Compound  Symmetry  System  Theory  Remark  Result  measured
FeCoGaAl  No. 99  Si$_{\mathrm{Ga}}$ center, 1 out of 8  DFT (PBE)  -  substitutional energy -0.88 eV  -
InS  P63/mmc  -  r2SCAN+D3(BJ)  doubtful: it includes the strain energy of another functional's geometry  formation energy -0.77 eV per atom  InS (Pnnm): formation enthalpy -140.6 kJ/mol (298 K)
molybdomenite (lead selenite)  -  (0 0 1)-oriented surface, t$_{film}$ = 19.2 Å  DFT-LDA  doubtful: it includes the strain energy of another functional's geometry  surface energy γ 0.22 J m⁻²  -
tungstenite (tungsten disulfide)  No. 194  Cl$_{\mathrm{S}}$ center, +2.4% biaxial strain in the (0001) plane, 1/16 doping  rev-vdW-DF2  doubtful: it includes the strain energy of another functional's geometry  substitutional energy 1.58 eV  -